Simulation summary

Crystal & Method & r(Mo–H) for the bond formed in the first product [Å] & Mayer bond order (MBO) of the newly formed Mo–H bond in the first product & Hirshfeld charge q(Mo) in the first product [e] & new Si–F bond length in the second product [Å] & MBO of the newly formed Si–F bond in product 2 & Hirshfeld partial charge q(Si) in the second product [e] \\
\hline
ligand redistribution MoO2F2(g) + SiH(CH3)3(g) → MoH(O)2F(g) + SiF(CH3)3(g) & ωB97X-D3(BJ) & 1.70 & 0.93 & 0.97 & 1.62 & 1.07 & 0.45 \\